formula & symmetry & system & theory & remark & result \\
\hline
zinc-blende GaAs & F$\bar{4}$3m & Ga on the As site neighboring the As vacancy, charge +1, atom: Ga with 3 As at 2.40 to 2.41 Å, 3.6 Å from the defect & r2SCAN & - & ground-state q$_{Bader}$(Ga) 0.59 e; shift in the QTAIM atomic charge of Ga from its value in the defect-free crystal -0.08 e \\
hydroxylated m-ZrO$_2$($\bar{1}$11) at a bridging OH coverage of 4.5 nm⁻² & - & Ga atom (bonded to 3 C, and to O of the surface) of intact adsorbed GaEt3, θ = 0.75 nm⁻² & r2SCAN on r2SCAN+rVV10 geometries & a bond of the surface opens & Bader atomic charge q(Ga) in the electronic ground state 1.36 e; Bader charge of Ga with the core hole (hole charge included) 1.62 e; adsorbate Bader electron gain in the core-hole state (overstates charge transfer) 0.18 \\
TiSi & Pnma & Ga on Si's site & r2SCAN & - & q$_{Bader}$(Ga) -0.99 e; atomic magnetic moment of gallium 0 Bohr magnetons; defect relaxation volume 3.0 Å3; d$_{min}$(Ga-Si) 2.42 Å; d$_{min}$(Ga-Ti) 2.58 Å \\
wurtzite GaN & P63mc & interstitial Ta, charge +3, atom: Ga with 3 N at 1.93 to 2.01 Å, 1 Ta at 2.42 Å and 5 Ga at 2.45 to 2.49 Å, part of the defect & r2SCAN & metastable, as the same atoms form a lower defect & ground-state q$_{Bader}$(Ga) 0.86 e; shift in the QTAIM atomic charge of Ga from its value in the defect-free crystal -0.75 e \\